{"compound": "monoclinic Ag₃(PF₆)Br₂", "space_group": "C2/m, #12", "method": "r²SCAN with spin–orbit coupling", "SOC-induced valence-band spin splitting [meV]": 0.00, "valence-band spin-splitting constant [eV Å]": 0.00, "spin-orbit-induced spin splitting in the conduction band [meV]": 0.00, "conduction-band spin-splitting coefficient α [eV Å]": 0.00}
{"compound": "KTlCuCl3", "space_group": "Cmcm", "method": "r²SCAN with spin–orbit coupling", "SOC-induced valence-band spin splitting [meV]": 0.00, "valence-band spin-splitting constant [eV Å]": 0.00, "spin-orbit-induced spin splitting in the conduction band [meV]": 0.00, "conduction-band spin-splitting coefficient α [eV Å]": 0.00}
{"compound": "Cs3RbPo2", "space_group": "P-4m2", "method": "r²SCAN with spin–orbit coupling", "SOC-induced valence-band spin splitting [meV]": 1, "spin-orbit-induced spin splitting in the conduction band [meV]": 0.00}
{"compound": "In2HfI4Br2", "space_group": "C2/m", "method": "r²SCAN with spin–orbit coupling", "SOC-induced valence-band spin splitting [meV]": 0.00, "valence-band spin-splitting constant [eV Å]": 0.00, "spin-orbit-induced spin splitting in the conduction band [meV]": 0.00, "conduction-band spin-splitting coefficient α [eV Å]": 0.00}
{"compound": "orthorhombic CsRbPtSe₂", "space_group": "Imm2, #44", "method": "r²SCAN with spin–orbit coupling", "SOC-induced valence-band spin splitting [meV]": 0.00, "valence-band spin-splitting constant [eV Å]": 0.08, "spin-orbit-induced spin splitting in the conduction band [meV]": 9}
{"compound": "Ga5I4Br", "space_group": "I4", "method": "r²SCAN with spin–orbit coupling", "SOC-induced valence-band spin splitting [meV]": 0.00, "valence-band spin-splitting constant [eV Å]": 0.05, "spin-orbit-induced spin splitting in the conduction band [meV]": 0.00}
{"compound": "LaGaO3", "space_group": "P4/mbm", "method": "r²SCAN with spin–orbit coupling", "SOC-induced valence-band spin splitting [meV]": 0.00, "valence-band spin-splitting constant [eV Å]": 0.00, "spin-orbit-induced spin splitting in the conduction band [meV]": 0.00, "conduction-band spin-splitting coefficient α [eV Å]": 0.00}
{"compound": "InSbS", "space_group": "Cm", "method": "r²SCAN with spin–orbit coupling", "SOC-induced valence-band spin splitting [meV]": 8, "spin-orbit-induced spin splitting in the conduction band [meV]": 74}
{"compound": "monoclinic Cs₂SiSe₄", "space_group": "C2/m, #12", "method": "r²SCAN with spin–orbit coupling", "SOC-induced valence-band spin splitting [meV]": 0.00, "valence-band spin-splitting constant [eV Å]": 0.00, "spin-orbit-induced spin splitting in the conduction band [meV]": 0.00, "conduction-band spin-splitting coefficient α [eV Å]": 0.00}
{"compound": "ZnV2O6", "space_group": "Amm2", "method": "r²SCAN with spin–orbit coupling", "SOC-induced valence-band spin splitting [meV]": 0.00, "spin-orbit-induced spin splitting in the conduction band [meV]": 0.00}
{"compound": "orthorhombic Li₂SbBS₄", "space_group": "Pmn2₁, #31", "method": "r²SCAN with spin–orbit coupling", "SOC-induced valence-band spin splitting [meV]": 0.00, "spin-orbit-induced spin splitting in the conduction band [meV]": 0.00}
{"compound": "tetragonal CoTiTaO₆", "space_group": "P4₂nm, #102", "method": "r²SCAN with spin–orbit coupling", "SOC-induced valence-band spin splitting [meV]": 0.00, "spin-orbit-induced spin splitting in the conduction band [meV]": 0.00}
{"compound": "hexagonal La₃CuSnS₇", "space_group": "P6₃, #173", "method": "r²SCAN with spin–orbit coupling", "SOC-induced valence-band spin splitting [meV]": 23, "spin-orbit-induced spin splitting in the conduction band [meV]": 5}
{"compound": "orthorhombic RbCdZrF₇", "space_group": "Cmcm, #63", "method": "r²SCAN with spin–orbit coupling", "SOC-induced valence-band spin splitting [meV]": 0.00, "valence-band spin-splitting constant [eV Å]": 0.00, "spin-orbit-induced spin splitting in the conduction band [meV]": 0.00, "conduction-band spin-splitting coefficient α [eV Å]": 0.00}
{"compound": "monoclinic AgHgPS₄", "space_group": "Pc, #7", "method": "r²SCAN with spin–orbit coupling", "SOC-induced valence-band spin splitting [meV]": 7, "valence-band spin-splitting constant [eV Å]": 0.17, "spin-orbit-induced spin splitting in the conduction band [meV]": 0.00}
{"compound": "monoclinic Rb₂NaCo(CN)₆", "space_group": "P2₁/c, #14", "method": "r²SCAN with spin–orbit coupling", "SOC-induced valence-band spin splitting [meV]": 0.00, "valence-band spin-splitting constant [eV Å]": 0.00, "spin-orbit-induced spin splitting in the conduction band [meV]": 0.00, "conduction-band spin-splitting coefficient α [eV Å]": 0.00}